Computed values

We ran r2SCAN on Sc3Ni2PdGa3 [P-62m] and found that its formation energy is -0.73 eV/atom.